Calculated properties

crystal; symmetry; case; functional; remark; result
one Mo adatom on pseudomorphic 2 ML Mo/Ta(110); -; -; r2SCAN+rVV10; "not checked against measurements; the added element's arrangement is assumed"; Ea for hopping along the fast-diffusion direction 0.594 eV
initially bare amorphous Al2O3, after replacing 2.7 O per nm² by 2 F each; -; 1.11 nm² cell; rev-vdW-DF2//r2SCAN+rVV10; "a rebuilt layer, which a real surface needn't reach; one patch of a glass that a learned potential made; the slab may be too thin"; change in vacuum level on surface modification, aligned to the potential in the slab interior 1.21 eV
[HfCl(OH)(H2O)6]²⁺ dissolved in water; -; spin singlet, dodecahedral coordination; ωB97M-V/SMD//B3LYP-D4 with no outer waters; -; "Wiberg index for the hafnium–chlorine bond 0.73; Wiberg bond index (WBI) between Hf and the hydroxo ligand 0.91; min. Hf–O(aqua) Wiberg bond order (WBO) 0.31; WBI_max(Hf–OH₂) 0.37"
AgAuCd2; Fm-3m; at the r2SCAN equilibrium geometry; r2SCAN + Boltzmann transport with a constant mean free path; "this method missed its lab check; the lattice has imaginary phonons at 295 K in one or more functionals"; ordinary RH at 295 K (low-field limit, negative if electron-like) 0.550 ×10⁻¹⁰ m³/C
amorphous In-Ga-Zn oxide (In:Ga:Zn = 2:2:1); -; Zn atom (bonded to 4 O at 1.93 to 2.00 Å), defect-free, quenched sample 3; r²SCAN; "such values missed their lab check; a learned potential made the glass"; "C_Q(⁶⁷Zn) 15.1 MHz; asymmetry parameter of the nuclear quadrupole interaction 0.68"
gas-phase reaction BMe2(NHiPr) → BHMe2 + HN=CMe2; -; -; transition-state theory on ωB97M(2)//PBE0-D3(BJ); not checked against measurements; "decadic logarithm of k∞ in s⁻¹ at a temperature of 200 °C -11.6; decadic logarithm of k∞ in s⁻¹ at a temperature of 300 °C -7.2; decadic logarithm of k∞ in s⁻¹ at a temperature of 400 °C -4.1"
4-layer WS2 film with an AbA/BcB/AbA/BaB stacking sequence; -; sites labeled bottom to top, uppercase for anions and lowercase for cations; HSE06 on r2SCAN+rVV10 geometries; not checked against measurements; "mean on-site electrostatic potential of layer 2 with respect to that of layer 1 (layers labeled from the bottom) -41.6 mV; mean on-site electrostatic potential of layer 3 with respect to that of layer 2 (layers labeled from the bottom) 48.5 mV; mean on-site electrostatic potential of layer 4 with respect to that of layer 3 (layers labeled from the bottom) -6.2 mV"
Sn-O bond scission by aqueous OH⁻ in Sn(OH)3-OSi(OH)3 (a model cluster for Sn silicate); -; 3 additional explicit water molecules, 1 M etchant, hydrolysis; LC-ωPBE-D3(BJ)/SMD//B3LYP-D4; "this method missed its lab check; no saddle was found, so a constrained structure stands in for it; includes the metal's uptake of water; the metal may hold too few waters; forms with a further bridge, which can be much lower, were left out"; Gibbs free energy of activation for Sn–O bond cleavage at 25 °C relative to the separated reactants -55.6 kJ/mol
surface reaction CHCHCHCHC_ads → CCHCHCHC_ads + H_ads on single-crystal Ru(10-11); -; -; RPBE//rev-vdW-DF2; -; activation energy from the adsorbed reactant 0.35 eV
CH2NH adsorbate on the Al/Sc-terminated Al3Sc(111) facet; -; -; rev-vdW-DF2; -; "shortest C–Al bond length between adsorbate and surface 2.14 Å; shortest C–Sc bond length between adsorbate and surface 2.39 Å; shortest N–Al bond length between adsorbate and surface 1.92 Å; shortest N–Sc bond length between adsorbate and surface 2.20 Å; longest carbon-hydrogen bond length in the adsorbate 1.11 Å; C–N bond length in the adsorbate 1.47 Å"
bare TiN(100) slab; -; H2 adsorbed, surface cell area 1.16 nm²; RPBE//r2SCAN+rVV10; "not checked against measurements; its electronic state is in doubt"; non-dissociative adsorption energy (negative if bound) 0.08 eV
Sc/Ta co-substituted rutile TiO2 (1 Sc and 1 Ta per 8 f.u., each replacing one Ti); -; most stable of the configurations tested, unstressed, P1 space group; GGA-PBEsol; "not checked against measurements; functionals give different space groups"; "frequency of the lowest optical mode at Γ in the 24-atom cell without LO-TO splitting 47 cm^-1; frequency of the hardest optical Γ mode in the 24-atom cell with no LO-TO correction 830 cm^-1"
GaSb; -; Ge dopant on a Sb site, charge state -1; r²SCAN; -; "nearest-neighbor Ge–Ga distance (4 Ga atoms) 2.46 Å; longitudinal force constant ΦL(Ge–Ga) for the 4 Ga atoms nearest to Ge 6.1 eV/Å²"
amorphous In-Ga-Zn oxide (In:Ga:Zn = 1:3:2); -; O atom (bonded to 2 Ga and 1 Zn at 1.81 to 2.07 Å) (the lower in coupling of 2 such), defect-free, quenched sample 7; r²SCAN; "such values missed their lab check; a learned potential made the glass"; "C_Q(¹⁷O) 3.94 MHz; asymmetry parameter of the nuclear quadrupole interaction 0.32"
the transition state for diffusion of O into the Si-terminated tetragonal MoSi2(112) surface; -; the most weakly bound atom of an adsorbed layer of 4.8 O atoms/nm² (4 per cell), with the others left on the surface, between its most stable site on the surface and that up to 2.15 Å deep; rev-vdW-DF2; -; "height h of O above the top atoms of the bare surface -0.53 Å; distance from the oxygen atom to its nearest silicon neighbor 1.76 Å; distance d_O–O to the nearest neighbouring O of the overlayer 2.29 Å; Bader charge of the oxygen atom -1.54 e"
amorphous SiO2 with 4.1 OH per nm²; -; "reaction [C4H9O3P]H* + Ru(EtCp)(dmpd) → [C4H9O3P]Ru(EtCp)* + Hdmpd (Ru(EtCp)(dmpd) = (2,4-dimethylpentadienyl)(ethylcyclopentadienyl)ruthenium) at a full inhibitor layer of butylphosphonic acid (bound by BuPO3H2 + OH* → PC4H10O3* + H2O; 3.4 per nm²), 1.45 nm² cell"; optB88-vdW//r2SCAN+rVV10; "not checked against measurements; one patch of a glass that a learned potential made; the slab has a lower form"; reaction energy with the products still adsorbed, referenced to the separated reactants -0.75 eV
[TiOF3(OH)]²⁻ in aqueous solution; -; distorted tetragonal pyramidal, singlet; B3LYP-D4/C-PCM with no outer waters; -; max. harmonic vib. freq. 3814 cm^-1
[Sn(HPO4)(OH)2]²⁻ in aqueous solution; -; "trigonal pyramidal, singlet, ligand bound by 1 phosphoryl O, protonated at phosphoryl O; ligand, in any protonation state: phosphate"; ωB97M-V/SMD//B3LYP-D4 with no outer waters; -; "ε_HOMO -8.666 eV; LUMO energy (may be a diffuse state) 1.046 eV; ΔE_solv (continuum model) -879.9 kJ/mol; dipole moment about the center of mass 18.09 D"
the gas-phase dissociative ionization e⁻ + Hf(SiCl3)Cl3 → Hf(SiCl3)Cl2⁺ (rearranged) + Cl + 2 e⁻; -; -; B2GP-PLYP-D3(BJ)//ωB97X-D3(BJ); not checked against measurements; reaction threshold energy from thermochemistry at 0 K 11.41 eV
process e⁻ + IrCl3(OH) → IrCl3 + OH⁻ (dissociative attachment, gas phase); -; -; B2GP-PLYP-D3(BJ)//ωB97X-D3(BJ); not checked against measurements; reaction threshold energy from thermochemistry at 0 K 0.79 eV
electron-impact fragmentation of HC3N gas into the anion NCCC⁻ and the atomic cation H⁺; -; parent molecule: cyanoacetylene; r2SCAN-D4//ωB97X-D3(BJ); not checked against measurements; reaction threshold energy from thermochemistry at 0 K 14.98 eV
gas-phase reaction RuO4 + SiH3OH → RuO3(OSiH3)(OH); -; "second reactant: a molecular model of a lone silanol, in its smallest model; surface modeled: silica"; ωB97X-D3(BJ); -; "molar activation entropy from infinitely separated reactants along the singlet reaction path at 1 bar and 298 K -150.6 J/(mol K); zero-point energy of the singlet transition state relative to the separated reactants -3.5 kJ/mol"
zinc blende Si0.5Ge0.5; -; Si vacancy, an ordered alloy, charge -3, spin 1/2, about C2v symmetry, nucleus: Ge with 4 Si at 2.41 to 2.43 Å, 4.18 Å from the atom with the most spin, mean of 2 alike; HSE; "rough, as it's sensitive to the k-mesh; the isotropic part lacks core polarization"; "⁷³Ge principal hyperfine coupling constant of smallest magnitude -9.65 MHz; ⁷³Ge hyperfine principal value A2 (ordered by magnitude) -9.98 MHz; largest-magnitude principal value of the ⁷³Ge hyperfine tensor -15.0 MHz"
low-density amorphous structure of InGaZnO4 at 4.75 grams per cubic centimetre; -; "Ga atom (bonded to 4 O; 3.39 Å from the defect) at an O vacancy (charge +2; the missing O was bonded to 2 In and 1 Ga; nearest metals In at 1.9 Å, In at 2.5 Å, Ga at 2.7 Å, Ga at 3.4 Å and In at 3.8 Å)"; HSE06 on r2SCAN geometries; "such values missed their lab check; a learned potential made the glass"; ⁷¹Ga quadrupolar coupling constant C_Q -17.2 MHz